Computed values

SiMe3(OH) adsorbed on bare W(110), intact molecule, surface coverage 0.88 nm^-2 / rev-vdW-DF2 / shortest bond from adsorbate O to surface W: 2.21 Å